crystal  space group  theory  result
BiPt2BaSb  P21/m, No. 11  r²SCAN+rVV10  electrons per atom (filled shells, Bi 6p) 3.4; band centre from the Fermi level (filled shells, Bi 6p) -3.47 eV; electrons per atom (filled shells, Sb 5s) 1.7; band centre from the Fermi level (filled shells, Sb 5s) -9.95 eV; electrons per atom (filled shells, Sb 5p) 3.6; band centre from the Fermi level (filled shells, Sb 5p) -3.72 eV
VRhPt  Cmcm  DFT-r2SCAN  electrons per atom (filled shells, V 3d) 3.8; band centre from the Fermi level (filled shells, V 3d) -2.02 eV; electrons per atom (filled shells, Rh 4d) 8.2; band centre from the Fermi level (filled shells, Rh 4d) -3.08 eV; electrons per atom (filled shells, Pt 5d) 8.9; band centre from the Fermi level (filled shells, Pt 5d) -4.08 eV
CdZr3H  Pm-3m, No. 221  DFT-r2SCAN  electrons per atom (filled shells, Zr 4d) 3.3; band centre from the Fermi level (filled shells, Zr 4d) -1.38 eV; electrons per atom (filled shells, Cd 4d) 9.9; band centre from the Fermi level (filled shells, Cd 4d) -8.50 eV; electrons per atom (filled shells, H 1s) 1.1; band centre from the Fermi level (filled shells, H 1s) -6.55 eV
La6CoRuIn2  Fm-3m  DFT-r2SCAN  electrons per atom (filled shells, La 5d) 2.1; band centre from the Fermi level (filled shells, La 5d) -1.78 eV; electrons per atom (filled shells, La 4f) 0.2; band centre from the Fermi level (filled shells, La 4f) -1.56 eV; electrons per atom (filled shells, Co 3d) 7.9; band centre from the Fermi level (filled shells, Co 3d) -2.27 eV
Cu2CoSnSe4  I-4  DFT-r2SCAN  electrons per atom (filled shells, Sn 5p) 2.0; electrons per atom (filled shells, Se 4p) 4.7; band centre from the valence band top (filled shells, Se 4p) -3.76 eV
CuCr4TiSe8  F-43m  DFT-r2SCAN  electrons per atom (filled shells, Se 4p) 4.7; band centre from the Fermi level (filled shells, Se 4p) -3.58 eV
MoMn2CaBa4O12  R3m, No. 160  r²SCAN+U  electrons per atom (filled shells, O 2p) 5.1; band centre from the valence band top (filled shells, O 2p) -2.28 eV
ordered SrZr0.2Ti0.8O3  Cmmm, No. 65  DFT-r2SCAN  electrons per atom (filled shells, Zr 4d) 1.8; band centre from the valence band top (filled shells, Zr 4d) -3.54 eV; electrons per atom (filled shells, Ti 3d) 2.0; band centre from the valence band top (filled shells, Ti 3d) -3.31 eV; electrons per atom (filled shells, O 2p) 5.1; band centre from the valence band top (filled shells, O 2p) -2.24 eV
Pt12Ni3V  P4/mmm, No. 123  DFT-r2SCAN  electrons per atom (filled shells, V 3d) 3.8; band centre from the Fermi level (filled shells, V 3d) -2.42 eV; electrons per atom (filled shells, Ni 3d) 8.7; band centre from the Fermi level (filled shells, Ni 3d) -1.92 eV; electrons per atom (filled shells, Pt 5d) 8.9; band centre from the Fermi level (filled shells, Pt 5d) -3.73 eV
SnAu2Dy2  P42/mnm, No. 136  DFT-r2SCAN  electrons per atom (filled shells, Dy 5d) 2.2; band centre from the Fermi level (filled shells, Dy 5d) -2.89 eV; electrons per atom (filled shells, Au 5d) 9.5; band centre from the Fermi level (filled shells, Au 5d) -5.36 eV; electrons per atom (filled shells, Sn 5s) 1.5; band centre from the Fermi level (filled shells, Sn 5s) -7.51 eV
Au2Sc3Y  Pmc21, No. 26  DFT-r2SCAN  electrons per atom (filled shells, Y 4d) 2.2; band centre from the Fermi level (filled shells, Y 4d) -1.79 eV; electrons per atom (filled shells, Sc 3d) 1.9; band centre from the Fermi level (filled shells, Sc 3d) -1.54 eV; electrons per atom (filled shells, Au 5d) 9.5; band centre from the Fermi level (filled shells, Au 5d) -5.28 eV
CrCoAs2  P-3m1  DFT-r2SCAN  electrons per atom (filled shells, As 4p) 3.7; band centre from the Fermi level (filled shells, As 4p) -3.93 eV